Calculated properties

Q: What does DFT (PBEsol) give for Ag3Sc2AlO6 (C2/m)?
A: The VRH shear modulus G is 46.32 GPa, the modulus of elasticity (Hill average) is 125.7 GPa, the highest Gamma-point phonon wavenumber of the calculated cell is 653.3 1/cm, the optical transition energy (median) is 5.045 eV, the formation energy referenced to the R-3m phases of AgAlO2 and AgScO2 is 24.90 meV per atom and the Hill-averaged Poisson ratio is 0.356.

Q: What does PET-OMat-S (machine-learned potential) give for V2NAs (P6_3/mmc, hexagonal)?
A: The VRH shear modulus G is 77.59 GPa, the modulus of elasticity (Hill average) is 206.5 GPa, the c11 is 267.2 GPa, the c12 is 153.5 GPa, the c13 is 174.3 GPa and the c33 is 301.5 GPa.

Q: What does PET-OMat-S+D3(BJ) (machine-learned potential) give for Ga2TeSe2 (P1, triclinic)?
A: The VRH shear modulus G is 21.26 GPa, the modulus of elasticity (Hill average) is 52.31 GPa, the highest Gamma-point phonon wavenumber of the calculated cell is 269.4 1/cm, the formation energy referenced to the Cc phases of Ga2Se3 and Ga2Te3 is 7.601 meV per atom, the Hill-averaged Poisson ratio is 0.230 and the polycrystalline P-wave velocity is 3.387 km s⁻¹.

Task: estimate the MACE-MPA-0 (machine-learned potential) result for Fe7Pt6Pd (P4/mmm, tetragonal).
Answer: VRH shear modulus G 84.97 GPa, modulus of elasticity (Hill average) 223.2 GPa, c11 375.2 GPa, c12 100.8 GPa, c13 156.4 GPa and c33 236.4 GPa